Calculations on Ce-doped polar orthorhombic Hf₀.₅Zr₀.₅O₂ (Pca2₁) with Ce on 6.25% of cation sites ((111) epitaxial film, biaxial strain of +2%, alloy modelled by one Hf₁₅Zr₁₅Ce₂O₆₄ SQS, spatially uniform switching by oxygen transit through the metal planes, via Pbcm) with r2SCAN+rVV10 yield a volume per cation site (at the transition state) of 34.16 Å³ and a computed band gap (at the transition state) of 2.3 eV.